Computed values

binary-encounter-Bethe (BEB) theory on Hartree-Fock orbitals with an ωB97M-V threshold gives gaseous Mn(iPr-amd) (name: (N,N'-diisopropylacetamidinato)manganese) (remark: not checked against measurements; Hartree-Fock's electronic state may differ from DFT's) a maximum of the total ionization cross section σ<sub>ion</sub>(E) for electron collisions of 27.4 Å² and an electron energy at the peak of the ionisation cross section of 76 eV.
binary-encounter-Bethe (BEB) theory on Hartree-Fock orbitals with an ωB97M-V threshold predicts that gaseous InH2(iPr) (name: dihydrido(isopropyl)indium) (remark: not checked against measurements) has a maximum of the total ionization cross section σ<sub>ion</sub>(E) for electron collisions of 13.2 Å² and an electron energy at the peak of the ionisation cross section of 73 eV.
binary-encounter-Bethe (BEB) theory on Hartree-Fock orbitals with an ωB97M-V threshold predicts that gaseous SiMe(OH) (name: hydroxo(methyl)silicon) (remark: not checked against measurements) has a maximum of the total ionization cross section σ<sub>ion</sub>(E) for electron collisions of 8.10 Å² and an electron energy at the peak of the ionisation cross section of 70 eV.
binary-encounter-Bethe (BEB) theory on Hartree-Fock orbitals with an ωB97M-V threshold gives gaseous Y(MeCp)2 (name: bis(methylcyclopentadienyl)yttrium) (remark: not checked against measurements; Hartree-Fock's electronic state may differ from DFT's) a maximum of the total ionization cross section σ<sub>ion</sub>(E) for electron collisions of 31.8 Å² and an electron energy at the peak of the ionisation cross section of 69 eV.
binary-encounter-Bethe (BEB) theory on Hartree-Fock orbitals with an ωB97M-V threshold predicts that gaseous MoF2 (name: molybdenum difluoride) (remark: not checked against measurements; Hartree-Fock's electronic state may differ from DFT's) has a maximum of the total ionization cross section σ<sub>ion</sub>(E) for electron collisions of 6.38 Å² and an electron energy at the peak of the ionisation cross section of 100 eV.
binary-encounter-Bethe (BEB) theory on Hartree-Fock orbitals with an ωB97M-V threshold predicts that gaseous Al(SH)2 (name: bis(sulfanyl)aluminium) (remark: not checked against measurements) has a maximum of the total ionization cross section σ<sub>ion</sub>(E) for electron collisions of 11.4 Å² and an electron energy at the peak of the ionisation cross section of 57 eV.
binary-encounter-Bethe (BEB) theory on Hartree-Fock orbitals with an ωB97M-V threshold predicts that gaseous Te(iPr)F (name: fluoro(isopropyl)tellurium) (remark: not checked against measurements) has a maximum of the total ionization cross section σ<sub>ion</sub>(E) for electron collisions of 13.3 Å² and an electron energy at the peak of the ionisation cross section of 73 eV.
binary-encounter-Bethe (BEB) theory on Hartree-Fock orbitals with an ωB97M-V threshold predicts that gaseous AsH2(NEtMe) (name: (ethylmethylamino)arsine) (remark: not checked against measurements) has a maximum of the total ionization cross section σ<sub>ion</sub>(E) for electron collisions of 15.0 Å² and an electron energy at the peak of the ionisation cross section of 70 eV.
binary-encounter-Bethe (BEB) theory on Hartree-Fock orbitals with an ωB97M-V threshold predicts that gaseous TaCl4(OiPr) (name: tetrachloro(isopropoxo)tantalum) (remark: not checked against measurements; Hartree-Fock's electronic state may differ from DFT's) has a maximum of the total ionization cross section σ<sub>ion</sub>(E) for electron collisions of 24.0 Å² and an electron energy at the peak of the ionisation cross section of 76 eV.
binary-encounter-Bethe (BEB) theory on Hartree-Fock orbitals with an ωB97M-V threshold gives gaseous Ir(PF3)4 (name: tetrakis(trifluorophosphine)iridium) (remark: not checked against measurements; Hartree-Fock's electronic state may differ from DFT's) a maximum of the total ionization cross section σ<sub>ion</sub>(E) for electron collisions of 23.8 Å² and an electron energy at the peak of the ionisation cross section of 110 eV.
binary-encounter-Bethe (BEB) theory on Hartree-Fock orbitals with an ωB97M-V threshold gives gaseous AlMe(OH) (name: hydroxo(methyl)aluminium) (remark: not checked against measurements) a maximum of the total ionization cross section σ<sub>ion</sub>(E) for electron collisions of 8.00 Å² and an electron energy at the peak of the ionisation cross section of 69 eV.
binary-encounter-Bethe (BEB) theory on Hartree-Fock orbitals with an ωB97M-V threshold gives gaseous AsOCl (name: chlorooxoarsenic) (remark: not checked against measurements) a maximum of the total ionization cross section σ<sub>ion</sub>(E) for electron collisions of 7.54 Å² and an electron energy at the peak of the ionisation cross section of 76 eV.
binary-encounter-Bethe (BEB) theory on Hartree-Fock orbitals with an ωB97M-V threshold gives gaseous SiCl(NH3) (name: amminechlorosilicon) (remark: not checked against measurements) a maximum of the total ionization cross section σ<sub>ion</sub>(E) for electron collisions of 10.8 Å² and an electron energy at the peak of the ionisation cross section of 59 eV.
binary-encounter-Bethe (BEB) theory on Hartree-Fock orbitals with an ωB97M-V threshold predicts that gaseous InH(OH2) (name: aquahydridoindium) (remark: not checked against measurements) has a maximum of the total ionization cross section σ<sub>ion</sub>(E) for electron collisions of 7.43 Å² and an electron energy at the peak of the ionisation cross section of 70 eV.
binary-encounter-Bethe (BEB) theory on Hartree-Fock orbitals with an ωB97M-V threshold predicts that gaseous TiHCl3 (name: trichlorohydridotitanium) (remark: not checked against measurements; Hartree-Fock's electronic state may differ from DFT's) has a maximum of the total ionization cross section σ<sub>ion</sub>(E) for electron collisions of 12.1 Å² and an electron energy at the peak of the ionisation cross section of 74 eV.
binary-encounter-Bethe (BEB) theory on Hartree-Fock orbitals with an ωB97M-V threshold gives gaseous AuMe2 (name: dimethylgold) (remark: not checked against measurements; Hartree-Fock's electronic state may differ from DFT's) a maximum of the total ionization cross section σ<sub>ion</sub>(E) for electron collisions of 12.1 Å² and an electron energy at the peak of the ionisation cross section of 74 eV.
binary-encounter-Bethe (BEB) theory on Hartree-Fock orbitals with an ωB97M-V threshold gives gaseous ZnMe(OPh) (name: methyl(phenoxo)zinc) (remark: not checked against measurements) a maximum of the total ionization cross section σ<sub>ion</sub>(E) for electron collisions of 19.3 Å² and an electron energy at the peak of the ionisation cross section of 78 eV.
binary-encounter-Bethe (BEB) theory on Hartree-Fock orbitals with an ωB97M-V threshold predicts that gaseous Mn(OAc)2 (name: bis(acetato)manganese) (remark: not checked against measurements; Hartree-Fock's electronic state may differ from DFT's) has a maximum of the total ionization cross section σ<sub>ion</sub>(E) for electron collisions of 16.2 Å² and an electron energy at the peak of the ionisation cross section of 95 eV.
binary-encounter-Bethe (BEB) theory on Hartree-Fock orbitals with an ωB97M-V threshold predicts that gaseous CH2I (name: iodomethyl radical) (remark: not checked against measurements) has a maximum of the total ionization cross section σ<sub>ion</sub>(E) for electron collisions of 7.96 Å² and an electron energy at the peak of the ionisation cross section of 59 eV.
binary-encounter-Bethe (BEB) theory on Hartree-Fock orbitals with an ωB97M-V threshold predicts that gaseous SnMe(OH)3 (name: trihydroxo(methyl)tin) (remark: not checked against measurements) has a maximum of the total ionization cross section σ<sub>ion</sub>(E) for electron collisions of 11.1 Å² and an electron energy at the peak of the ionisation cross section of 86 eV.
binary-encounter-Bethe (BEB) theory on Hartree-Fock orbitals with an ωB97M-V threshold predicts that gaseous Zn(CF3)2 (name: bis(trifluoromethyl)zinc) (remark: not checked against measurements) has a maximum of the total ionization cross section σ<sub>ion</sub>(E) for electron collisions of 10.8 Å² and an electron energy at the peak of the ionisation cross section of 126 eV.
binary-encounter-Bethe (BEB) theory on Hartree-Fock orbitals with an ωB97M-V threshold gives gaseous Zn(CF3) (name: (trifluoromethyl)zinc) (remark: not checked against measurements) a maximum of the total ionization cross section σ<sub>ion</sub>(E) for electron collisions of 7.17 Å² and an electron energy at the peak of the ionisation cross section of 112 eV.
binary-encounter-Bethe (BEB) theory on Hartree-Fock orbitals with an ωB97M-V threshold gives gaseous GaMe2(CH2SiMe3) (name: dimethyl(trimethylsilylmethyl)gallium) (remark: not checked against measurements) a maximum of the total ionization cross section σ<sub>ion</sub>(E) for electron collisions of 23.5 Å² and an electron energy at the peak of the ionisation cross section of 72 eV.
binary-encounter-Bethe (BEB) theory on Hartree-Fock orbitals with an ωB97M-V threshold predicts that gaseous SnCp (name: (cyclopentadienyl)tin) (remark: not checked against measurements) has a maximum of the total ionization cross section σ<sub>ion</sub>(E) for electron collisions of 16.1 Å² and an electron energy at the peak of the ionisation cross section of 61 eV.
binary-encounter-Bethe (BEB) theory on Hartree-Fock orbitals with an ωB97M-V threshold predicts that gaseous Hf(OiPr)4 (name: tetraisopropoxohafnium) (remark: not checked against measurements; Hartree-Fock's electronic state may differ from DFT's) has a maximum of the total ionization cross section σ<sub>ion</sub>(E) for electron collisions of 41.3 Å² and an electron energy at the peak of the ionisation cross section of 80 eV.
binary-encounter-Bethe (BEB) theory on Hartree-Fock orbitals with an ωB97M-V threshold predicts that gaseous IrMeCl3 (name: trichloro(methyl)iridium) (remark: not checked against measurements; Hartree-Fock's electronic state may differ from DFT's) has a maximum of the total ionization cross section σ<sub>ion</sub>(E) for electron collisions of 16.4 Å² and an electron energy at the peak of the ionisation cross section of 76 eV.
binary-encounter-Bethe (BEB) theory on Hartree-Fock orbitals with an ωB97M-V threshold predicts that gaseous Nb(NEt2)2 (name: bis(diethylamido)niobium) (remark: not checked against measurements; Hartree-Fock's electronic state may differ from DFT's) has a maximum of the total ionization cross section σ<sub>ion</sub>(E) for electron collisions of 31.5 Å² and an electron energy at the peak of the ionisation cross section of 74 eV.
binary-encounter-Bethe (BEB) theory on Hartree-Fock orbitals with an ωB97M-V threshold gives gaseous RuCl2 (name: ruthenium dichloride) (remark: not checked against measurements; Hartree-Fock's electronic state may differ from DFT's) a maximum of the total ionization cross section σ<sub>ion</sub>(E) for electron collisions of 10.8 Å² and an electron energy at the peak of the ionisation cross section of 72 eV.
binary-encounter-Bethe (BEB) theory on Hartree-Fock orbitals with an ωB97M-V threshold gives gaseous MoH(CO)2 (name: dicarbonylhydridomolybdenum) (remark: not checked against measurements; Hartree-Fock's electronic state may differ from DFT's) a maximum of the total ionization cross section σ<sub>ion</sub>(E) for electron collisions of 11.6 Å² and an electron energy at the peak of the ionisation cross section of 79 eV.
binary-encounter-Bethe (BEB) theory on Hartree-Fock orbitals with an ωB97M-V threshold predicts that gaseous CH2F2 (name: difluoromethane) (remark: its ionization threshold is unsure) has a maximum of the total ionization cross section σ<sub>ion</sub>(E) for electron collisions of 4.25 Å².
binary-encounter-Bethe (BEB) theory on Hartree-Fock orbitals with an ωB97M-V threshold predicts that gaseous Hdmpd (name: 2,4-dimethyl-1,3-pentadiene) has a maximum of the total ionization cross section σ<sub>ion</sub>(E) for electron collisions of 17.3 Å².
binary-encounter-Bethe (BEB) theory on Hartree-Fock orbitals with an ωB97M-V threshold gives gaseous GeMe2(NH2)2 (name: diaminodimethylgermane) (remark: not checked against measurements) a maximum of the total ionization cross section σ<sub>ion</sub>(E) for electron collisions of 14.2 Å² and an electron energy at the peak of the ionisation cross section of 74 eV.